Calculated properties

| crystal | system | method | remark | net magnetic moment per dopant [μ_B] | local magnetization on Ce [μ_B] | magnetic moment μ_NN on the neighbors of Ce [μ_B] |
|---|---|---|---|---|---|---|
| Ce_Zn-doped Zn₂SnO₄ (P₄₁₂₂) at 6.25% site fraction, 1.5×10²¹ Ce/cm³ | periodically repeated neutral dopants, site with 4 O neighbors and point symmetry 2, r2SCAN lattice constants of the pristine host, no SOC | TASK on r2SCAN geometries | not checked against measurements | 1.05 | 0.96 | -0.03 |